| compound | space group | case | theory | remark | result |
|---|---|---|---|---|---|
| zinc-blende GaAs | #216 | (In<sub>Ga</sub> + O<sub>As</sub>) complex | DFT (r2SCAN) | - | lowest energy found at a separation of 4.7 Å relative to the nearest-neighbor pair (charge state +1) 0.34 eV |
| ZrCo<sub>3</sub>B<sub>2</sub> | #166 | V<sub>B</sub>[0], B-rich limit | DFT (r2SCAN) | - | E<sub>f</sub> 2.4 eV |
| AgAl<sub>3</sub>(BO<sub>3</sub>)<sub>4</sub>(10-11) surface | #155 | outermost layer O, subsurface O and B | DFT (r2SCAN) | - | work function Φ 7.9 eV |
| W2Se3S | P-6m2 | - | r2SCAN+rVV10 | - | calculated min. direct gap 0.78 eV; calculated fundamental gap including spin–orbit effects 0.54 eV |
| Ca<sub>2</sub>CoSi | #42 | - | r2SCAN+rVV10 | - | formation enthalpy -0.3 eV atom⁻¹ |
| Ho2Al3Si2 | C2/m | (010) surface, ending in Ho2Al3Si2 over Ho2Al3Si2 | DFT (r2SCAN) | - | outward relaxation of surface Si atoms relative to the slab center 0.14 Å; outward relaxation of surface Ho atoms relative to the slab center 0.01 Å |
| Ba<sub>5</sub>Cr<sub>5</sub>O<sub>14</sub> | #164 | - | DFT (r2SCAN) | - | volume 14 A^3/atom |
| Ag2CdSnSe2S2 | Fmm2 | - | r2SCAN+rVV10 | - | E_above_hull 24 meV atom⁻¹; cohesive energy 3.24 eV atom⁻¹; volumetric mass density 5.39 g/cc; ΔH<sub>f</sub> (incl. SOC) -0.401 eV atom⁻¹ |
| GeSi<sub>7</sub>(110) surface | #215 | outermost layer 4 Si, subsurface GeSi<sub>3</sub>, from the bulk band edges | DFT (r2SCAN) | - | ionization energy 5.2 eV |
| α-GaN | - | (Al<sub>Ga</sub> + Fe<sub>Ga</sub>) complex | hybrid DFT (HSE06) | - | (0/1−) defect level above the top of the valence band 2.72 eV; (0/1−) defect level below the bottom of the conduction band 0.47 eV |
| Al<sub>4</sub>SbAs<sub>3</sub> | #215 | - | r2SCAN+rVV10 | - | volume 24 A^3/atom |
| m-HfO<sub>2</sub> | - | (H<sub>i</sub> + N<sub>i</sub>) complex | hybrid DFT (HSE06) | H_i–N_i can rearrange into a lower defect | metastable (2+/1+) defect level above the top of the valence band 2.37 eV; metastable (2+/1+) defect level below the bottom of the conduction band 3.31 eV; metastable (1+/0) defect level above the top of the valence band 1.77 eV; metastable (1+/0) defect level below the bottom of the conduction band 3.91 eV; metastable (0/1−) defect level above the top of the valence band 3.85 eV; metastable (0/1−) defect level below the bottom of the conduction band 1.83 eV |